{"compound": "Pmc2₁ MgZnO2 with an Ce-for-Mg substitution level of 3.12% (6.6×10²⁰ cm⁻³)", "system": "ordered alloy, periodic array of neutral dopants, at the undoped r2SCAN lattice, no spin-orbit coupling", "method": "r2SCAN", "remark": "the same calculation in HSE06 missed its lab check", "theoretical shift in bandgap energy from the undoped to the doped crystal (host-like band edges) [eV]": -0.007}
{"compound": "α-Ga2O3 (R-3c) with Nb on 6.25% of the Ga sites (2.6×10²¹ cm⁻³)", "system": "periodic array of neutral dopants, at the undoped r2SCAN lattice, no spin-orbit coupling", "method": "r2SCAN", "remark": "the same calculation in HSE06 missed its lab check; dopant states pin the Fermi level, so the carrier count is an estimate", "theoretical shift in bandgap energy from the undoped to the doped crystal (host-like band edges) [eV]": 0.297}
{"compound": "P-4m2 GaAlAs2 with 6.8×10²⁰ Zn atoms/cm³ occupying 6.25% of the Ga positions", "system": "ordered alloy, periodic array of neutral dopants, at the undoped r2SCAN lattice, no spin-orbit coupling", "method": "HSE06 on r²SCAN geometries", "remark": "this method missed its lab check", "theoretical shift in bandgap energy from the undoped to the doped crystal (host-like band edges) [eV]": -0.028}
{"compound": "HfS2, P-3m1 phase, with 2.08% of Hf replaced by V (3.1 × 10^20 cm^-3)", "system": "bulk layered crystal, periodic array of neutral dopants, at the undoped r2SCAN+rVV10 lattice, no spin-orbit coupling", "method": "r²SCAN on r²SCAN+rVV10 geometries", "remark": "not checked against measurements; other states lie between the host-like edges", "theoretical shift in bandgap energy from the undoped to the doped crystal (host-like band edges) [eV]": 0.016}
{"compound": "F-43m GaP containing 3.9×10²⁰ cm⁻³ of Te_P defects (1.56% of P sites)", "system": "periodic array of neutral dopants, at the undoped r2SCAN lattice, no spin-orbit coupling", "method": "r2SCAN", "remark": "the same calculation in HSE06 missed its lab check", "theoretical shift in bandgap energy from the undoped to the doped crystal (host-like band edges) [eV]": -0.022}
{"compound": "P63mc GaN containing 1.2×10²¹ cm⁻³ of Sc_Ga substitutional defects (2.78% of Ga sites)", "system": "periodic array of neutral dopants, at the undoped r2SCAN lattice, no spin-orbit coupling", "method": "LAK on r²SCAN geometries", "remark": "the same calculation in HSE06 missed its lab check", "theoretical shift in bandgap energy from the undoped to the doped crystal (host-like band edges) [eV]": 0.108}
{"compound": "Br-substituted In2O3 (Ia-3, 2.08% of O atoms replaced, dopant density 9.5×10²⁰ cm⁻³)", "system": "periodic array of neutral dopants, at the undoped r2SCAN lattice, no spin-orbit coupling", "method": "TASK on r²SCAN geometries", "remark": "the same calculation in HSE06 missed its lab check", "theoretical shift in bandgap energy from the undoped to the doped crystal (host-like band edges) [eV]": -0.033}
{"compound": "V-substituted ZnO (P63mc, Zn-site dopant fraction 2.78%, dopant concentration 1.2×10²¹ cm⁻³)", "system": "periodic array of neutral dopants, at the undoped r2SCAN lattice, no spin-orbit coupling", "method": "r2SCAN", "remark": "the same calculation in HSE06 missed its lab check", "theoretical shift in bandgap energy from the undoped to the doped crystal (host-like band edges) [eV]": 0.037}
{"compound": "4H-SiC:Bi (P63mc, 0.781% of Si sites, [Bi] = 3.8×10²⁰ cm⁻³)", "system": "periodic array of neutral dopants, site beside 4 C (quasi-cubic), at the undoped r2SCAN lattice, site symmetry 3m, no spin-orbit coupling", "method": "TASK on r²SCAN geometries", "remark": "not checked against measurements; another form is close in energy, and other methods may prefer it", "theoretical shift in bandgap energy from the undoped to the doped crystal (host-like band edges) [eV]": 0.005}
{"compound": "F-43m ZnSe containing 6.9×10²⁰ cm⁻³ of Br_Se defects (3.12% of Se sites)", "system": "periodic array of neutral dopants, at the undoped r2SCAN lattice, no spin-orbit coupling", "method": "TASK on r²SCAN geometries", "remark": "the same calculation in HSE06 missed its lab check", "theoretical shift in bandgap energy from the undoped to the doped crystal (host-like band edges) [eV]": -0.026}
{"compound": "BAs (F-43m) with Ge on 3.12% of the As sites (1.1×10²¹ cm⁻³)", "system": "periodic array of neutral dopants, at the undoped r2SCAN lattice, no spin-orbit coupling", "method": "LAK on r²SCAN geometries", "remark": "the same calculation in HSE06 missed its lab check", "theoretical shift in bandgap energy from the undoped to the doped crystal (host-like band edges) [eV]": -0.071}
{"compound": "F-43m InAs containing 5.6×10²⁰ cm⁻³ of Sn_As defects (3.12% of As sites)", "system": "periodic array of neutral dopants, at the undoped r2SCAN+rVV10 lattice, no spin-orbit coupling", "method": "HSE06 on r²SCAN geometries", "remark": "this method missed its lab check", "theoretical shift in bandgap energy from the undoped to the doped crystal (host-like band edges) [eV]": -0.120}